Mg_Hf + V_O complex at the (010)-plane 180° domain wall in Pca2₁ orthorhombic Hf0.5Zr0.5O2, with the tetragonal pattern reversed and the polar layers in register, which is locally Pbca, cations ordered in planes that alternate along c, charge 0, defect at (0, 0, 0) and (0.25, -0.25, 0.25) of the non-polar parent's cell, 3-fold O site, one defect per 53 Å² of wall
functional: HSE06 on r²SCAN+rVV10 geometries
remark: not checked against measurements
defect binding energy at the domain wall, where positive values favor binding: 0.032 eV
energy difference between the two domains (absolute value): 0.000 eV

wurtzite GaN (space group P63mc), N on Ga's site, net spin 0 μB at charge 0 and 1 μB at charge -1, in a metastable form at charge 0
functional: HSE
remark: such values missed their lab check
emission linewidth at 0 K for hole capture by the -1 charge state: 0.38 eV

polar orthorhombic (Pca21) ZrO2 with Mg on 6.25% of the cation sites and compensating vacancies on 3.12% of the O sites, stress-free, one quasi-random Zr30Mg2O62 cell, single domain, axis 1 the long one and 3 along the polarization as counted from fluorite
functional: HSE
remark: not checked against measurements
elastic stiffness C44: 69 GPa
elastic stiffness C55: 63 GPa
elastic stiffness C66: 89 GPa

gaseous SbCl2Br, name: bromodichloroantimony
functional: CCSD(T)//ωB97X-D3(BJ)
remark: not checked against measurements
IE_v: 10.33 eV
adiabatic ionisation energy: 10.07 eV
electron affinity at the fixed neutral geometry: 0.48 eV
adiabatic electron affinity (EA_a): 1.88 eV
vertical detachment energy of the anion: 3.61 eV

gas-phase reaction AsMe3 + HF → AsMe2F + CH4
functional: transition-state theory on ωB97M-V//PBE0-D3(BJ)
remark: not checked against measurements; the barrier from the reactants' complex may be much higher
log10 of the rate per molecule in s⁻¹ at a co-reactant partial pressure of 100 Pa and 200 °C: -18.3
log10 of the rate per molecule in s⁻¹ at a co-reactant partial pressure of 100 Pa and 300 °C: -14.5
log10 of the rate per molecule in s⁻¹ at a co-reactant partial pressure of 100 Pa and 400 °C: -11.8

CH3NCHC(CH2)OH/δ-Ni2Si(100) (Ni-terminated, axes b < a < c)
functional: RPBE//rev-vdW-DF2
remark: the same calculation in rev-vdW-DF2 missed its lab check on binding energies
harmonic Gibbs free energy of adsorption at 10 Pa and 200 °C: 0.62 eV
harmonic Gibbs free energy of adsorption at 10 Pa and 300 °C: 0.91 eV
harmonic Gibbs free energy of adsorption at 10 Pa and 400 °C: 1.19 eV

atomic O adsorbed on β-Si3N4(0001) with 6.0 F and 6.0 NH per nm², at an adsorbate coverage of 0.67 per square nanometre
functional: RPBE-D3//r²SCAN+rVV10
remark: not checked against measurements; a bond of the surface opens
E_ads (negative for stable adsorption): -2.34 eV
adsorption energy relative to ½ O2: 0.55 eV

single oxygen atom on an unsupported h-BN monolayer missing one nitrogen atom, saddle-point configuration for permeation, upper denotes one of the optimized defect's two different faces
functional: r²SCAN+rVV10
total m_spin: 1 Bohr magnetons